{"compound": "a-Ga2O3", "system": "O atom (bonded to 3 Ga; 3.09 Å from the defect) at interstitial H (charge -1; as a hydroxyl; nearest metals Ga at 2.4 Å, Ga at 2.5 Å, Ga at 2.6 Å, Ga at 2.6 Å and Ga at 2.9 Å)", "method": "HSE06 on r2SCAN geometries", "remark": "such values missed their lab check; a learned potential made the glass; metals trap two of the electrons; includes a lasting rearrangement of the glass", "¹⁷O quadrupolar coupling constant C_Q [MHz]": 4.43}
{"compound": "reaction NiCp(NO)(g) + 5 NH3(g) → Ni(s) + 5 HCN(g) + 15/2 H2(g) + NO(g)", "method": "optB88-vdW//rev-vdW-DF2", "remark": "this method missed its lab check, putting depositions too far uphill", "electronic contribution to the reaction energy [eV]": 10.46, "reaction free energy ΔG(T = 200 °C, pi = 1 bar for each gas) [eV]": 3.80, "reaction free energy ΔG(T = 300 °C, pi = 1 bar for each gas) [eV]": 2.79, "reaction free energy ΔG(T = 400 °C, pi = 1 bar for each gas) [eV]": 1.75}
{"compound": "the third transition state in the aqueous cleavage of the Al-P bond of AlCl2(H2O)-PH2 (a cluster model of AlP) by HF", "system": "3 further explicit waters, etchant at 1 mol/L, a path on which the metal first binds the new group; at this point: Al-P breaks", "method": "B3LYP-D4/C-PCM", "distance between the central Al and the leaving P [Å]": 2.976, "imaginary frequency (absolute value) [cm^-1]": 56}
{"compound": "isolated slab with 5 metal-atom layers built from bulk P42/nmc ZrO2 in the (101) orientation", "system": "indexed in a 3.6 × 3.6 × 5.2 Å basis, double-sided NH3 adsorption, 3 per side per 45 Å² cell", "method": "r2SCAN+rVV10", "remark": "not checked against measurements; sensitive to the arrangement of H", "ionisation energy change ΔIE from the bare film (bulk band-edge reference, two-face average) [eV]": -2.43}